formula & space group & functional & result & experiment \\
\hline
Fe$_2$NiV & P4/mmm, tetragonal & r²SCAN & field gradient Vzz (Ni) -0.74 ×10²¹ V/m²; field gradient's asymmetry (Ni) 0.00; quadrupole coupling size (Ni) 2.89 MHz; highest NQR line (Ni) 1.44 MHz & - \\
Zr2SbAs & R3m & r²SCAN & mean Bader charge (Zr) 1.53 e; mean Bader charge (Sb) -1.29 e; mean Bader charge (As) -1.76 e & - \\
GeKSe$_4$Sm & P2$_1$, monoclinic & r²SCAN+rVV10 & shear modulus 15.0 GPa; Young's modulus 37.8 GPa; Poisson ratio 0.25; density 4.81 g/cm³; hydrostatic bulk modulus 24.7 GPa; universal anisotropy index 0.84 & GeKSe4Sm (monoclinic): density 4.76 g/cm³ (calculated from X-ray cell) \\
O$_{13}$P$_3$V$_3$ & P2$_1$/m, monoclinic & r²SCAN+U & nearest neighbours (P–O) 1.51 Å; nearest neighbours (V–O) 1.78 Å & - \\
In$_2$Mg$_2$S$_4$Se & P$\bar{3}$m1, trigonal & r²SCAN+rVV10 & electron mass (in the ab plane) 0.20 m_e; electron mass (along c) 0.24 m_e & - \\
Ba$_3$O$_5$P$_2$U$_2$ & I4/mmm, tetragonal & r²SCAN shifted to the HSE06 gap & refractive index at long wavelengths 2.56; electronic permittivity 6.54; refractive index at 589 nm 3.15; birefringence at long wavelengths 0.467; birefringence at 589 nm 0.996; onset of direct absorption at 1 per μm 1.80 eV & - \\
CaRh$_4$Sb$_{12}$ & Im$\bar{3}$, cubic & r²SCAN & states at the Fermi level 0.34 per eV per atom & - \\
Ge$_6$La$_2$Sr & P6/mmm, hexagonal & r²SCAN & formation energy -0.63 eV/atom & - \\
AsBO$_5$Ra & P3$_1$21, trigonal & r²SCAN & energy above hull 0.0 meV/atom; cohesive energy 5.45 eV/atom; density 5.62 g/cm³; formation energy with spin-orbit coupling -2.357 eV/atom & - \\
KCe(NH2)4 & C2/c & r²SCAN & hole mass (along c) 28 m_e & - \\
NaZnInF4 & P21/m & r²SCAN + SOC & valence spin splitting 0.00 meV; valence spin splitting coefficient α 0.00 eV Å; conduction spin splitting 0.00 meV; conduction spin splitting coefficient α 0.00 eV Å & - \\
Ba2Ag12In7 & P-6 & r²SCAN & states at the Fermi level per eV per atom of its element (Ba 5d) 0.44; states at the Fermi level per eV per atom of its element (Ag 4d) 0.041; states at the Fermi level per eV per atom of its element (In 5s) 0.073; states at the Fermi level per eV per atom of its element (In 5p) 0.44 & - \\
FePtRh & Cmcm, orthorhombic & r²SCAN & mean interband ε2 from 800 to 2500 nm 57 & - \\
LaEuCoH6 & F-43m & r²SCAN & electrons per atom (filled shells, Eu 4f) 6.9; band centre from the Fermi level (filled shells, Eu 4f) -0.52 eV; electrons per atom (filled shells, Co 3d) 7.8; band centre from the Fermi level (filled shells, Co 3d) -2.87 eV; electrons per atom (filled shells, H 1s) 1.2; band centre from the Fermi level (filled shells, H 1s) -5.46 eV & - \\
CuMg$_5$O$_6$ & C2/m, monoclinic & r²SCAN shifted to the HSE06 gap & refractive index at long wavelengths 1.74; electronic permittivity 3.04; refractive index at 589 nm 1.77; birefringence at long wavelengths 0.085; birefringence at 589 nm 0.101; Abbe number 41 & - \\
Al$_8$ScZr$_3$ & P3m1, trigonal & r²SCAN & permittivity at 633 nm (ε1) 4.0; permittivity at 633 nm (ε2) 26 & - \\
As$_2$Si$_2$Y$_5$ & Cmce, orthorhombic & r²SCAN & elastic constant (C44) 38.0 GPa; elastic constant (C55) 50.5 GPa; elastic constant (C66) 19.4 GPa & - \\
O$_{12}$P$_3$Ti$_2$V & R$\bar{3}$c, rhombohedral & r²SCAN+U & quadrupole coupling size (V) 1.14 MHz; highest NQR line (V) 0.244 MHz; field gradient Vzz (P) 1.04 ×10²¹ V/m²; field gradient's asymmetry (P) 0.53 & - \\
S$_3$TeY$_4$ & P6$_3$/mmc, hexagonal & r²SCAN & shear modulus 46.4 GPa; Young's modulus 118 GPa; Poisson ratio 0.28; density 5.23 g/cm³; hydrostatic bulk modulus 88.3 GPa; universal anisotropy index 0.71 & - \\
NaCl-type AsSn & - & r²SCAN & unscreened plasma energy of free electrons 8.79 eV; lowest plasmon 16.07 eV; interband onset 1.07 eV; plasmonic quality −ε1/ε2 at 633 nm 0.36; sunlight absorbed by an opaque piece 25 %; daylight through a 10 nm film 9 % & - \\
AlIn$_2$Mg$_6$ & P$\bar{6}$2m, hexagonal & r²SCAN & reflectance (450 nm) 83 %; reflectance (550 nm) 82 %; reflectance (633 nm) 81 %; reflectance (650 nm) 81 % & - \\
CoCuHfSc & F$\bar{4}$3m, cubic & r²SCAN & permittivity at 633 nm (ε1) -0.96; permittivity at 633 nm (ε2) 19 & - \\
TaVRuGa & F-43m & r²SCAN & site moments (Ta) 0.03 μB; site moments (V) 2.24 μB; site moments (Ru) 0.28 μB & - \\
Al$_2$Hf$_6$Mn & P$\bar{6}$2m, hexagonal & r²SCAN & nearest neighbours (Hf–Mn) 2.64 Å; nearest neighbours (Hf–Al) 2.95 Å & - \\